* diamond-cubic Ge in No. 227, Al_Ge–Fᵢ pair, at the experimental lattice parameters, charge state -2: r²SCAN (remark: such values missed their lab check; one k-point can split like atoms by about 0.3 eV) average change in germanium 2p binding energy from its perfect-crystal value for 3 atoms 2.5 Å from the defect center (initial-state approximation) -1.13 eV, average change in germanium 2p binding energy from its perfect-crystal value for 3 atoms 3.1 Å from the defect center (initial-state approximation) -0.50 eV, Ge 2p XPS binding energy shift from the pristine host (initial-state approximation, one atom 3.5 Å away from the defect center) -0.89 eV, average change in germanium 2p binding energy from its perfect-crystal value for 3 atoms 3.6 Å from the defect center (initial-state approximation) -0.41 eV, average change in germanium 2p binding energy from its perfect-crystal value for 5 atoms 4.3 Å from the defect center (initial-state approximation) -0.47 eV